clean monoclinic HfO2(001) slab, F atom (in BF2; bonded to B) of reacted BF3 (split into BF2 (on Hf and O) and F (on Hf)), adsorbate coverage of 0.95 per nm²
functional: r2SCAN+rVV10
remark: the surface is metastable, as it has a lower form; other products may be lower
r(F-B): 1.34 angstrom
height h above the top non-H atom of the adsorbate-free slab: 2.1 angstrom

clean monoclinic ZrO2(-111) slab, F atom (bonded to B) of intact adsorbed BF3, adsorbate coverage of 0.75 per nm²
functional: r2SCAN+rVV10
r(F-B): 1.34 angstrom
height h above the top non-H atom of the adsorbate-free slab: 2.3 angstrom